Calculated properties

## amorphous In-Zn-O with In:Zn = 5:1, O atom (bonded to 2 In and 1 Zn; 3.27 Å from the defect) at two interstitial H from a split H2 (charge 0; as one H on metal and a hydroxyl; the metals nearest to either H are In at 1.8 Å, Zn at 2.3 Å, Zn at 2.4 Å, In at 2.8 Å and In at 2.8 Å)
HSE06 on r2SCAN geometries results
remark: such values missed their lab check; a learned potential made the glass
¹⁷O quadrupole coupling C_Q (eQV_zz/h): 3.97 MHz

## oxygen vacancy with 2 incorporated hydrogen atoms near the interface of amorphous HfO2 on amorphous SiO2, a-HfO2 side of interface 1, d = 2.0 Å
TASK results
remark: one site in one model; a metastable level in HSE06; the same calculation in HSE06 missed its lab check
thermodynamic charge-state transition energy (+2/+1) measured from the valence band top of amorphous HfO2: 4.41 eV
thermodynamic charge-state transition energy (+1/0) measured from the valence band top of amorphous HfO2: 2.01 eV